Q: What does SOGGA give for a Te_{As} center (site 4 of 4) in As4 Ga1 In6 P3 (space group R3m, rhombohedral) (1 in 16) (remark: doubtful: it includes the strain energy of another functional's geometry)?
A: The ΔE_sub is 0.38 eV.